Simulation summary

slab model of the tetragonal ZrO2 (101) surface (P42/nmc, free-standing, 6 cation layers), indexed on a 3.6 × 3.6 × 5.2 Å cell, with 2 H2O taken up on each face, doped with 1 Ge for Zr per 45 Å² cell, dopants in the middle layers by r2SCAN on r2SCAN+rVV10 geometries (remark: not checked against measurements; sensitive to the arrangement of H) => size of the change in the vacuum-level discontinuity caused by doping 0.01 eV